Calculated properties

Ge2Si in P3m1 was studied in GFN1-xTB (tight binding), where its B$_{0}$ equals 74 GPa.
Within MACE-MPA-0 (machine-learned potential), SrSnTi$_{2}$O$_{6}$ in I-42m is found to have an E$_{f}$ of -2.84 eV atom⁻¹.
Within LDA, Ta2F in Fmmm is found to have a DOS within ~0.2 eV of E$_{F}$ of 0.601 states/eV per atom and a mean carrier speed at the Fermi energy of 5.060 10⁵ m/s.
Within HSEsol, KAl$_{2}$TaO$_{6}$ in P4mm is found to have a calculated minimum direct energy gap of 2.095 eV.